Calculated properties

| Formula | Case | Functional | Remark | Shortest bond length Hf-O [Å] | Longest bond length Hf-O [Å] | Bond length Hf-Cl (to the adsorbate) [Å] |
|---|---|---|---|---|---|---|
| a-HfO2 (6.7 OH/nm²) | surface Hf atom (bonded to 6 O, and to Cl of the adsorbate; 1.4 Å below the adsorbate-free surface's top heavy atom) beside intact adsorbed SiMeCl3, coverage = 0.84/nm2 | r²SCAN+rVV10 | one small patch, and a learned potential made the glass; at best metastable, as a reacted form is lower; a bond of the surface opens | 2.01 | 2.23 | 2.76 |